amorphous In-Ga oxide (In:Ga = 1:2), Ga atom (bonded to 5 O; 3.41 Å from the defect) at an O vacancy holding one H (charge -1; as H on metal; the missing O was bonded to 3 Ga; nearest metals Ga at 1.6 Å, In at 2.2 Å, Ga at 2.3 Å, Ga at 2.9 Å and Ga at 3.4 Å)
functional: HSE06 on r2SCAN geometries
remark: such values missed their lab check; a learned potential made the glass; metals trap two of the electrons, and in HSE06 such forms are almost never as stable as charge +1
NQCC C_Q for Ga-71: 17.8 MHz

transition state for gas-phase ligand exchange between WBr5 and Al(CH3)3 to give W(CH3)Br4 and Al(CH3)2Br, doublet pathway
functional: ωB97X-V
d(Al–Br) of the forming bond: 2.78 angstrom
Al–Br Mayer bond order (forming bond): 0.24

near-interface Si vacancy in Si2N2O/Si(001), 0.9 Å into the Si from interface 2, at a site bonded to 1 N + 1 O + 2 Si
functional: HSE
remark: one site in one model; the carrier is trapped on other atoms nearby
net spin polarization N↑ − N↓ in charge state -1: 1 μB
minimum cross-vacancy O-Si distance, q = -1: 1.69 angstrom
peak single-atom spin from Hirshfeld population analysis, on Si, in the -1 charge state: 0.48 μB

gas-phase reaction Al(CH3)I2 → AlI + CH3I
functional: transition-state theory on PBE0-D3(BJ) with Lindemann falloff
remark: the same calculation in ωB97M-V missed its lab check on main-group rates
log10 of the pressure-dependent rate constant in s⁻¹ at 300 °C and 100 Pa of N2: -20.4

amorphous InGaZnO4 with 6.9 OH per nm², band of the Mo-O stretch of O bonded to Ga and Mo (mixed with the Ga-O stretch of O bonded to Ga and Mo; bend of OH bonded to two Zn; one mode per cell) at the reacting site before the step O-MoO2Cl* + H2O → O-MoO2(OH)* + HCl (earlier: MoO2Cl2 binds at O-H and loses Cl as HCl), 1.2 nm² cell
functional: r2SCAN+rVV10
remark: one small patch, and a learned potential made the glass
mean length of the bonds involved in the stretch: 1.829 angstrom
Cartesian spring constant between the bonded atoms along the internuclear axis: 25.3 eV/Å²
fraction of the band's vibrational character from the assigned motion: 45 %

phosphorus-doped R3m InGaZnO4 with a dopant concentration of 1.4×10²¹ cm⁻³ (11.1% of the indium sites), non-SOC calculation, crystal with distinct Ga and Zn layers, ordered array of charge-neutral dopants, local symmetry Cs, undoped lattice constants from r2SCAN
functional: LAK on r2SCAN geometries
remark: not checked against measurements; another form is close in energy, and other methods may prefer it
calculated ⟨E⟩ − E_VBM of the P s gap level: 1.11 eV
calculated bottom of the P s level in the gap, above the valence band edge: 0.87 eV
calculated top of the phosphorus s level in the band gap relative to the valence band maximum: 1.17 eV
P s gap-state filling: 100 %
P character of the P s-like in-gap state: 32 %

(Sr, Ta)-codoped t-HfO2 (P42/nmc) with dopants on 3.12% and 6.25% of cation sites, respectively, zero external stress, random alloy modelled by one Hf29Ta2SrO64 SQS
functional: r2SCAN+rVV10
remark: this method missed its lab check; the tetragonal cell is distorted, and is tetragonal only on average
mean strain-clamped static permittivity, electronic plus ionic: 28.5
smallest principal component of the clamped static dielectric tensor: 23.3
intermediate principal static dielectric constant at constant strain: 29.8
ε_max^S (static, largest principal value): 32.5

monoclinic HfO2, oxygen monovacancy neighboring an interstitial hydrogen atom (V_O–H_i), oxygen site having 3 hafnium neighbours, mean distance 2.08 Å, excess of spin-up over spin-down worth 1 μB at charge +2 and 0 μB at charge +1, charge +1 relaxed to a metastable form
functional: HISS
remark: one charge is never the lowest (negative U); the pair isn't bound at some charges; such values missed their lab check
lattice relaxation energy in charge state +2, starting from the relaxed structure of charge state +1: 1.14 eV
Huang–Rhys factor S for relaxation in charge state +2 from the geometry of charge state +1: 37
effective vibrational energy ħΩ of the charge +2 state along the +2/+1 configuration coordinate: 25 meV
lattice relaxation energy in charge state +1, starting from the relaxed structure of charge state +2: 1.07 eV
Huang–Rhys factor S for relaxation in charge state +1 from the geometry of charge state +2: 36
effective vibrational energy ħΩ of the charge +1 state along the +2/+1 configuration coordinate: 24 meV

a free-standing (100) film of 7 cation layers cut from rock salt (Fm-3m) MgO, 3×3 cell, bare, doped with 1 Ba for Mg per 79 Å² cell, dopants in the outermost cation layer
functional: r2SCAN+rVV10
remark: not checked against measurements
avg. effective CN of Ba: 4.0
⟨d_bond⟩ of Ba: 2.505 angstrom
average Bader charge of Ba: 1.49 e
average change in bond vectors far from the dopants: 0.00 angstrom

gas-phase dissociation TeCl(NEt2) → TeCl + NEt2
functional: r2SCAN-D4//ωB97X-D3(BJ)
remark: not checked against measurements
bond dissociation energy (BDE) at 0 K: 1.77 eV

H at an interstitial site near the interface between (001)-oriented bixbyite In2O3 and an amorphous Al2O3 overlayer, 2.1 Å deep on the bixbyite In2O3 side of interface 1, +1 charge state bonded to 1 O, -1 charge state bonded to 1 In
functional: HSE
remark: one site in one model; a metastable level; not converged with the cell's size; this method missed its lab check
charge-transition level (0/-1) above the valence band edge of bixbyite In2O3: 2.18 eV
transition level below conduction band of bixbyite In2O3 (0/-1): 0.42 eV
Fermi level above the amorphous Al2O3 VBM at which charge states 0 and -1 have equal formation energy: 2.33 eV
energy from the 0/-1 transition level up to the amorphous Al2O3 CBM: 3.10 eV

amorphous form of In2O3, In atom (neighbours O at 2.14, 2.17, 2.18, 2.25 and 2.28 Å; H at 1.85 Å; nearest metal In at 3.21 Å; 1.85 Å from the defect) at interstitial H (charge -1; as H on metal; nearest metals In at 1.9 Å, In at 2.8 Å, In at 2.8 Å, In at 3.1 Å and In at 3.5 Å)
functional: HSE06 ΔSCF on r2SCAN geometries
remark: not checked against measurements; a learned potential made the glass; usually not the lowest form at this charge; without the cell's charged background, about 0.2 eV higher per unit of positive charge
In 3d core-level shift (CLS) from the mean In binding energy in the pristine film: -0.40 eV

AlN, zinc-for-aluminum substitution neighboring an aluminum monovacancy (ZnAl–VAl), total spin moment of 2 μB in the -2 charge state and 1 μB in the -3 charge state, with a metastable structure in the -3 charge state
functional: HSE
remark: the pair isn't bound at some charges; from an extrapolated curve; such barriers missed their lab check, and real ones can be far lower
classical barrier for electron capture at charge state -2 (configuration-coordinate diagram): 1.06 eV

clean Rh(111), O atom (in C5H7O2; bonded to C, and to Rh of the surface) of the adsorbed product of the step Cu(acac)2 → Cu(acac)* + acac*, surface coverage 1.01 nm⁻²
functional: RPBE ΔSCF on r2SCAN+rVV10 geometries
remark: its lab check passed, but had no case like this; the product may have lower forms
BE(O 1s) relative to the Fermi edge with single-line experimental calibration: 530.22 eV

a single Al adatom at a B step (with a triangular microfacet) of Ag(111)
functional: transition-state theory on RPBE with r2SCAN+rVV10's prefactor
remark: the same calculation in r2SCAN+rVV10 missed its lab check on barriers; the adatom is metastable, as it's lower once it enters or rearranges the surface; the prefactor is assumed, and may be tenfold off; only a scale, as the barrier is under 3 kT
exchange-mediated step-descent rate per path, 25 °C: 1.8e+12 s⁻¹
exchange-mediated step-descent rate per path, 100 °C: 1.9e+12 s⁻¹
exchange-mediated step-descent rate per path, 250 °C: 2.1e+12 s⁻¹
exchange-mediated step-descent rate per path, 400 °C: 2.2e+12 s⁻¹

O3 adsorbed on Ir(211) precovered with 1.6 (EtCp) per nm², 1.82 nm² cell
functional: r2SCAN+rVV10//rev-vdW-DF2
remark: the same calculation in rev-vdW-DF2 missed its lab check on clean surfaces; includes a transfer of charge that depends on the cell, and is probably overstated; an adsorbed state may be short-lived; only a state on top of the layer, and a chemisorbed one may have been missed; it may split as it lands
adsorption energy E_ads (negative = bound): -0.96 eV

reactant-complex minimum on the gas-phase potential energy surface for the oxidative addition Mo(C6H6)(CO)2 + HI → MoH(C6H6)I(CO)2, singlet spin state
functional: ωB97X-D3(BJ)
d(I–H) for the bond broken by the reaction: 1.62 angstrom
Mayer bond order of the reaction's scissile I–H bond: 0.94
r(Mo–I) for the bond made in the reaction: 2.74 angstrom
Mayer bond order (MBO) of the Mo–I bond created during the reaction: 0.59
r(Mo–H) for the bond made in the reaction: 3.55 angstrom
Mayer bond order (MBO) of the Mo–H bond created during the reaction: 0.00

α-cristobalite SiO2(101) surface with a coverage of 4.9 Cl/nm², etch step (*O)SiCl3 + HCl(g) + H2O(g) → *OH + H2O(g) + SiCl4(g) (HCl breaking the last Si-O back bond, with H2O as the proton's relay; once the site has reacted with 2 HCl), 1.63 nm² surface cell
functional: transition-state theory on rev-vdW-DF2//r2SCAN+rVV10
remark: r2SCAN+rVV10 missed its lab check on barriers
log10 k (k in s⁻¹, reaction from the adsorbed state, 25 °C): -15.0
log10 k (k in s⁻¹, reaction from the adsorbed state, 250 °C): -4.1
log10 k (k in s⁻¹, reaction from the adsorbed state, 600 °C): 1.7

reaction Cu(hfac)(cod)* → Cu(CF3C(O)CC(CF3)O)(cod)* + H* on Al-terminated θ-CuAl2(001) precovered with 15.9 Al per nm², 1.83 nm² cell, cod: 1,5-cyclooctadiene, hfac: hexafluoroacetylacetonate
functional: optB88-vdW//rev-vdW-DF2
remark: the same calculation in rev-vdW-DF2 missed its lab check on clean surfaces' barriers; the surface itself rearranges; the clean surface was searched harder than the layer; it binds differently on the clean surface
change in transition-state energy from the clean surface, with both energies relative to the gas: 0.53 eV

bare Ru(0001), band of the rock of CH3 bonded to Ru and Si (mixed with the rock of CH3 bonded to Si; the highest in wavenumber of 3 such; one mode per cell) at the reacting site before the step SiMe3* → SiMe2* + Me* (earlier: SiMe3(NMe2) dissociates at its bond to NMe2), 1.0 nm² cell
functional: r2SCAN+rVV10
fraction of the band's vibrational character from the assigned motion: 48 %

amorphous SrTiO3, reaction Ti-O + HF → Ti-F + H-O of one molecule with one Ti-O bond, at one 1.79 Å bond picked for a low transition state, with the attacked Ti bonded to 5 O, and the leaving O to 2 Ti and 1 Sr at angles of 106° and 157° to the bond
functional: r2SCAN+rVV10
remark: this method missed its lab check on reaction energies; a learned potential made the glass; other bonds change too; the search is unsure in glasses with a metal; the molecule falls apart with no barrier; the attacked bond doesn't fully break
Gibbs free energy of reaction at 25 °C with each gas at 1 bar: -1.14 eV
Gibbs free energy of reaction at 400 °C with each gas at 1 bar: -0.56 eV
Gibbs free energy of reaction at 900 °C with each gas at 1 bar: 0.18 eV

a-InGaZnO (In:Ga:Zn = 5:1:6), Zn atom (bonded to 4 O; 3.20 Å from the defect) at interstitial H (charge +1; as a hydroxyl; nearest metals Zn at 2.4 Å, Ga at 2.6 Å, Zn at 2.6 Å, Zn at 2.7 Å and In at 2.8 Å)
functional: r²SCAN
remark: such values missed their lab check; a learned potential made the glass
⁶⁷Zn NQCC (C_Q): 12.5 MHz
asymmetry parameter of the nuclear quadrupole interaction: 0.83

GaAs, palladium-for-gallium substitution (PdGa), spin state with total moment 3 μB for defect charge 0 and 2 μB for defect charge -1
functional: HSE
remark: the spin is unsure; such values missed their lab check
lattice relaxation energy in charge state 0, starting from the relaxed structure of charge state -1: 0.16 eV
Huang–Rhys factor S for relaxation in charge state 0 from the geometry of charge state -1: 14
effective vibrational energy ħΩ of the charge 0 state along the 0/-1 configuration coordinate: 11 meV
lattice relaxation energy in charge state -1, starting from the relaxed structure of charge state 0: 0.15 eV
Huang–Rhys factor S for relaxation in charge state -1 from the geometry of charge state 0: 13
effective vibrational energy ħΩ of the charge -1 state along the 0/-1 configuration coordinate: 11 meV

cubic GaP (space group No. 216), PKA on the Ga sublattice, 35.7 eV PKA bonded to 4 P, 144-atom supercell, 0 K, recoil along [1 1 0.17], 28° from the direction to a bonded neighbor, impact parameter 0.5 Å relative to the Ga atom 3.8 Å ahead, single trajectory
functional: RPBE on r2SCAN geometries
remark: not checked against measurements
trajectory maximum of E_pot − E_pot(perfect crystal): 25.39 eV

aqueous cleavage of the Si-O bond of Si(C(CH3)3)(OH)2-OSiH3 (a cluster model of a low-k film or a silane's monolayer) by acid hydrolysis with H3O⁺, associative pathway, 3 additional explicit waters, etchant concentration 1 mol/L
functional: B3LYP-D4/C-PCM
remark: this method missed its lab check; probably too high, as the hydronium must stay beside the bond
ΔG at 25 °C from the lower to the upper of the two points defining the ωB97M-V barrier: 116.3 kJ/mol

4H-SiC, interstitial rhodium atom (Rh_i), 4H polytype, charge 0, spin 1/2, about C1 symmetry, nucleus: Si with 4 C at 1.85 to 2.01 Å and 1 Rh at 2.30 Å, 1.93 Å from the atom with the most spin
functional: DD-PBE0 on HSE06 geometries
remark: the isotropic part lacks core polarization
isotropic part of the ²⁹Si hyperfine tensor: 14.0 MHz
silicon-29 dipolar hyperfine coupling constant (A∥ − A_iso)/2: 0.41 MHz

polar Pca2_1 Hf0.5Zr0.5O2(001) slab between the Ti faces of two TiN(111) electrodes shorted together, 8 cation planes thick, ordered alloy, rock-salt TiN strained to fit the film, abrupt single-domain model, polarization counted from cubic fluorite, with Nb in place of all the outermost cations and 1/2 O added for each outermost cation at its top interface, polarized toward the top interface
functional: LDA on r2SCAN+rVV10 geometries
remark: not checked against measurements; the reference film became distorted at an interface
change in conduction band offset at the top electrode relative to the stoichiometric interface: 0.80 eV

non-crystalline In-Zn oxide of metal composition In:Zn = 2:1, O atom (bonded to 3 In and 1 Zn; 3.20 Å from the defect) at an O vacancy (charge 0; the missing O was bonded to 3 In; nearest metals In at 1.7 Å, In at 2.3 Å, In at 2.5 Å, In at 3.0 Å and In at 3.2 Å)
functional: r²SCAN
remark: not checked against measurements; a learned potential made the glass; the structure isn't a minimum in HSE06; with the core hole its sign may differ
O 1s binding energy shift without final-state effects, relative to the O average in the defect-free film: 0.03 eV
initial-state ΔBE(O 1s) vs. the same atom without the defect: 0.02 eV

a free-standing (-111) film of 6 cation layers cut from monoclinic (P21/c) ZrO2, bare, doped with 1 Y for Zr and 1 interstitial H per 44 Å² cell, dopants in the second cation layer
functional: LDA on r2SCAN+rVV10 geometries
remark: the same calculation in r2SCAN+rVV10 missed its lab check
segregation energy relative to the middle of the film (negative = favorable): -0.001 eV per Y

a-InGaZnO (In:Ga:Zn = 3:1:1), O atom (bonded to 1 In, 1 Ga and 2 Zn; to 1 In, 1 Ga and 1 Zn without the defect; 2.25 Å from the defect) at an O vacancy holding one H (charge -1; as H on metal; the missing O was bonded to 2 In, 1 Ga and 1 Zn; nearest metals Zn at 2.0 Å, Ga at 2.1 Å, In at 2.3 Å, In at 2.5 Å and In at 3.2 Å)
functional: LAK on r2SCAN geometries
remark: such values missed their lab check; a learned potential made the glass; it may ionize in a larger cell; metals trap two of the electrons, and in HSE06 such forms are almost never as stable as charge +1
C_Q(¹⁷O): 2.90 MHz

monoclinic ZrO2, aluminum-for-zirconium substitution neighboring an interstitial hydrogen atom (Al_Zr–H_i), charge -1, spin 1/2, about C1 symmetry, nucleus: H with 1 O at 0.97 Å, part of the defect, 2.6 Å from the atom with the most spin
functional: r2SCAN on HSE06 geometries
remark: this charge is never the stable one
¹H isotropic hyperfine coupling constant: 3.09 MHz
¹H anisotropic hyperfine constant b (A∥ = a + 2b): 1.90 MHz
atomic spin population (Voronoi partitioning): 0.007 electrons

a-InGaZnO (In:Ga:Zn = 2:1:3), Zn atom (bonded to 4 O at 1.94 to 2.05 Å), quenched sample no. 6, free of defects
functional: r2SCAN with semicore states
remark: such values missed their lab check; a learned potential made the glass
⁶⁷Zn NQCC (C_Q): 24.8 MHz